DFT results

| Formula | System | Functional | Remark | Maximum guest harmonic frequency in the frozen-host approximation [1/cm] | Harmonic vibrational frequency of the guest's 2nd highest mode with the glass atoms frozen [1/cm] | 3rd largest harmonic wavenumber of the guest species with the host immobilized [1/cm] | Harmonic vibrational frequency of the guest's 4th highest mode with the glass atoms frozen [1/cm] | Harmonic vibrational frequency of the guest's 5th highest mode with the glass atoms frozen [1/cm] | Harmonic vibrational frequency of the guest's 6th highest mode with the glass atoms frozen [1/cm] |
|---|---|---|---|---|---|---|---|---|---|
| non-crystalline As2Se3 | one H2O molecule, saddle point at a single cell's diffusion bottleneck, whose center is 2.43 Å from the closest atom of the guest-free glass, closest contact d(H–Se) = 2.66 Å | r²SCAN+rVV10 | a learned potential made the glass; a lower path may be missing | 3770 | 3620 | 1540 | 510 | 340 | 210 |